Calculated properties

- Ba8IrPt2Au [Cmmm]: r²SCAN mean Bader basin volume (Ba) 41.5 Å³, mean Bader basin volume (Ir) 48.9 Å³, mean Bader basin volume (Pt) 48.5 Å³, mean Bader basin volume (Au) 52.2 Å³
- Ba2TaAs3 [Cmce]: r2SCAN+rVV10 energy of formation -1.09 eV per atom
- SrYSn6 [P4/mmm]: r²SCAN plasma frequency 6.05 eV, rms Fermi velocity 9.28 ×10⁵ m/s, resistivity times mean free path 13.3 ×10⁻¹⁶ Ω m², lowest plasma frequency 6.04 eV, highest plasma frequency 6.06 eV, resistivity times mean free path along best axis 13.0 ×10⁻¹⁶ Ω m²
- Tl3In2Br6 [C2/m]: r2SCAN+rVV10 states at Fermi level with spin-orbit coupling 0.10 per eV per atom